Calculated properties

1. non-crystalline InGaZnO4, O atom (bonded to 1 In, 1 Ga and 1 Zn; 3.49 Å from the defect) at interstitial H (charge -1; as H on metal; nearest metals Zn at 1.7 Å, Zn at 1.7 Å, Zn at 2.6 Å, Zn at 2.8 Å and Zn at 3.3 Å): r2SCAN (remark: such values missed their lab check; a learned potential made the glass; usually not the lowest form at this charge; includes a lasting rearrangement of the glass) nuclear quadrupole coupling constant C_Q of ¹⁷O 4.91 MHz, asymmetry parameter η of the electric field gradient tensor 0.67